{"compound": "chlorinated rutile TiO2(110), with 2.6 terminal Cl and 2.6 bridging Cl per nm²", "system": "Ru atom (bonded to 4 O) of intact adsorbed RuO4, surface coverage 0.87 nm⁻²", "method": "r2SCAN on r2SCAN+rVV10 geometries", "remark": "less sure, as electrons probably drifted into a level that the hole pulls down", "Ru Bader charge (core-hole state, incl. hole charge) [e]": 1.68, "number of electrons gained by the adsorbate on core-hole formation from Bader analysis, which overestimates the charge transfer": 0.82}
{"compound": "0.25 ML O(hcp)/Ru(0001)-(2×2)", "system": "Ru atom (in C6H8Ru; bonded to 4 C, and to O and 3 Ru of the surface) of reacted (benzene)(1,3-cyclohexadiene)ruthenium (split into C6H8Ru (on O and Ru) and C6H6 (with no bond to the surface)), surface coverage 0.99 nm⁻²", "method": "r2SCAN on r2SCAN+rVV10 geometries", "remark": "other products may be lower", "ground-state Bader charge of Ru [e]": 0.50, "Ru Bader charge (core-hole state, incl. hole charge) [e]": 0.18, "number of electrons gained by the adsorbate on core-hole formation from Bader analysis, which overestimates the charge transfer": 1.04}
{"compound": "Cu", "space_group": "Fm-3m, No. 225", "system": "(111) cleavage through a layer of substitutional Ru on Cu sites, ruthenium sheet concentration 9.04/nm², equivalent to 1 in every 2 primitive planar cells, neutral supercell, split at an interlayer distance of 2.06 Å and then relaxed, Ru on the exposed face", "method": "DFT (r2SCAN)", "Bader charge on Ru [e]": -0.17, "minimum Ru-Cu distance [Å]": 2.527, "vertical position of Ru with respect to the outermost host atom (positive outward) [Å]": -0.03}
{"compound": "an extra Ru atom in amorphous CaMgSi2O6", "system": "charge +2, mean over cells", "method": "DFT (r2SCAN)", "remark": "a learned potential made the glass", "q_Bader(Ru) at the starting point of migration [e]": 1.11, "net spin moment at the start of migration [μB]": 1, "d_NN(Ru) in the initial state of migration [Å]": 2.07, "network deformation energy of the glass in the initial configuration of the diffusion hop [eV]": 3.62}